Ba2AuAl3 (Fmmm) was studied in DFT (r2SCAN), where its number of electrons in occupied 5p states per Ba atom equals 6.0, its occupied Ba 5p band center relative to the Fermi level equals -13.76 eV, its number of electrons in occupied 5d states per Au atom equals 9.7, its occupied Au 5d band center relative to the Fermi level equals -4.78 eV, its number of electrons in occupied 3p states per Al atom equals 2.6 and its occupied Al 3p band center relative to the Fermi level equals -1.84 eV.